r2SCAN gives an O atom (neighbours Ga at 1.94 Å (which has 5 O), In at 2.08 Å (6 O), Zn at 2.12 Å (5 O), In at 2.39 Å (6 O); 2.18 Å from the defect) at an O vacancy (charge +2; the missing O was bonded to 1 In and 3 Zn; nearest metals Zn at 2.0 Å, Zn at 2.1 Å, In at 2.3 Å, Zn at 2.6 Å and In at 3.2 Å) in amorphous InGaZnO4 (a-InGaZnO4) (remark: such values missed their lab check; a learned potential made the glass) a ¹⁷O quadrupolar coupling constant C_Q of 3.45 MHz and an electric field gradient asymmetry parameter of 0.73.